Simulation summary

Q: What does GGA-PBEsol give for Ba3MoO6 [C2/m]?
A: The volume is 16.5 Å³/atom.

Task: estimate the r²SCAN result for Ni6PtZn2 [No. 12].
Answer: volume 11.6 Å³/atom